DFT results

- Na2LiH3I2ClBr3 (space group P1): PBEsol+D3 (remark: doubtful: it includes the strain energy of another functional's geometry) formation energy referenced to the Cm phases of Li3H3I2ClBr3 and Na3H3I2ClBr3 1.338 meV/atom